{"compound": "NiPSe", "space_group": "Pmn21, No. 31", "method": "optB86b-vdW", "calculated E_gap [eV]": 0.00}